First-principles data

monoclinic Al2Au6Ge [No. 12]
functional: r²SCAN
density of states at the Fermi energy: 0.28 per eV per atom

tetragonal Pd9MnSb2 [No. 123]
functional: r²SCAN
density of states at the Fermi energy: 0.23 per eV per atom

orthorhombic Au5Ba6Ge [No. 65]
functional: r²SCAN
density of states at the Fermi energy: 0.83 per eV per atom

orthorhombic Sn4Mn4Nd3 [No. 71]
functional: r²SCAN
density of states at the Fermi energy: 0.52 per eV per atom

hexagonal Zn4Ir3 [No. 176]
functional: r²SCAN
density of states at the Fermi energy: 0.44 per eV per atom

rhombohedral Y5Ca3S8 [No. 166]
functional: r²SCAN
density of states at the Fermi energy: 0.34 per eV per atom

orthorhombic AlW3V4 [No. 47]
functional: r²SCAN
density of states at the Fermi energy: 0.62 per eV per atom

cubic Zn3NiTi [No. 221]
functional: r²SCAN
density of states at the Fermi energy: 0.39 per eV per atom